DFT results

TiCrH(1 1 0) (space group Amm2, No. 38), film thickness 6.2 Å by DFT-PBEsol (remark: doubtful) => electron work function 3.62 eV
Hf$_4$ZrC$_5$(1 0 0) (space group C2/m, No. 12), film thickness 18.9 Å by DFT-r2SCAN => electron work function 3.82 eV
BaMg$_2$N$_2$, film with its surfaces parallel to the (110) planes, ~11 Å thick, indexed on the ordered crystal's axes, outermost Ba replaced by Sr by DFT-r2SCAN (remark: doubtful) => electron work function 2.98 eV
silver(11$\bar{2}$0) (space group R$\bar{3}$m, No. 166), film thickness 5.7 Å by DFT-PBEsol => electron work function 4.25 eV [lab value: Ag (Fm-3m): work function = 4.26 eV (flagged relatively uncertain, photoemission)]
NiCuAl$_2$(1 1 0) (space group P4/mmm, No. 123), film thickness 8.3 Å by optB86b-vdW => electron work function 4.84 eV
IrAsI (space group P3m1, No. 156), 2D slab, layer count 1 by DFT-PBE (remark: doubtful) => electron work function 4.45 eV
magnesium iodide, neutral vacancy on the Mg sublattice in a sheet, 36-atom supercell by DFT (LDA) => electron work function 6.32 eV
chromium dioxide, film with its surfaces parallel to the (001) planes, roughly 7 Å in thickness, outermost O sites occupied by Se by DFT-PBEsol => electron work function 4.70 eV
HfSnSe$_4$, 2D slab by r2SCAN+rVV10 => electron work function 6.11 eV
Ni$_2$InSb(1 0 0) (space group Pmn2$_1$, No. 31), film thickness 7.6 Å by DFT-PBE => electron work function 4.40 eV
MoCr$_2$Ge$_6$(0 0 1) (space group C222, No. 21), film thickness 13.4 Å by DFT-PBEsol (remark: doubtful) => electron work function 4.53 eV
GaAl$_2$Sb$_3$(11$\bar{2}$0) (space group P3m1, No. 156), film thickness 6.5 Å by DFT-PBE (remark: doubtful) => electron work function 4.79 eV
SnPbGe$_2$(1 0 0) (space group Pmn2$_1$, No. 31), film thickness 8.8 Å by rev-vdW-DF2 => electron work function 4.57 eV
In$_2$Ga(0 0 1) (space group I4/mmm, No. 139), film thickness 6.3 Å by DFT-PBE => electron work function 4.05 eV
Ag$_2$PdO$_2$(0 1 0) (space group Immm, No. 71), film thickness 9.1 Å by DFT-PBE => electron work function 5.10 eV
TaNbCN(0 1 0) (space group Cm, No. 8), film thickness 9.0 Å by DFT-PBE => electron work function 4.17 eV
In2AlNSb2 (space group I-4m2), (100) surface, 4.1 Å film by DFT-PBEsol => electron work function 4.45 eV
CuAuSn, film with its surfaces parallel to the (001) planes, thickness ≈ 13 Å, indexed as {001} in the underlying tetragonal cell, In substituted for the outermost Sn by DFT-PBEsol => electron work function 4.35 eV
LaNiZn(10$\bar{1}$0) (space group P$\bar{6}$2m, No. 189), film thickness 18.9 Å by DFT-PBE => electron work function 2.75 eV
Hf$_2$TiCN$_2$(10$\bar{1}$0) (space group P$\bar{3}$m1, No. 164), film thickness 5.5 Å by DFT-PBE => electron work function 3.67 eV
NbWS$_3$Se (space group C2/m, No. 12), 2D slab, layer count 1 by PBE+D3(BJ) (remark: doubtful) => electron work function 5.61 eV
MoReS$_4$ (space group Pm, No. 6), 2D slab, 4L by r2SCAN+D3(BJ)-ATM => electron work function 4.55 eV
rock-salt lanthanum arsenide(0 0 1), film thickness 15.5 Å by DFT-PBE => electron work function 3.70 eV
TiRuO4 (space group I41md), (110) surface, 9.3 Å film by PW91 => electron work function 6.51 eV
PtNiSi$_2$(0 1 0) (space group Pmc2$_1$, No. 26), film thickness 17.6 Å by DFT-PBE => electron work function 4.70 eV
LaSbTe (space group P4/nmm), (100) surface, 6.5 Å film by DFT-PBEsol => electron work function 4.30 eV
TiW$_4$(0001) (space group R$\bar{3}$m, No. 166), film thickness 4.6 Å by revPBE => electron work function 3.17 eV
lanthanum dicarbide, film with its surfaces parallel to the (110) planes, roughly 14 Å in thickness, outermost La sites occupied by Y by DFT-PBEsol => electron work function 2.87 eV
Ta2VC3, (001) film, about 14 Å thick ({110} on the underlying cubic axes), with Nb for the outermost Ta by DFT-PBE => electron work function 3.70 eV
WTa$_2$(0 1 0) (space group Fmmm, No. 69), film thickness 11.5 Å by DFT-PBEsol => electron work function 4.90 eV
rutile molybdenum dioxide(0 0 1), film thickness 6.7 Å by DFT-PBEsol => electron work function 3.83 eV [lab value: MoO2 (P21/c): work function = 5.9 eV (photoemission spectroscopy)]
AuGa, film with its surfaces parallel to the (001) planes, roughly 13 Å in thickness, outermost Ga sites occupied by Al by DFT-PBEsol => electron work function 4.36 eV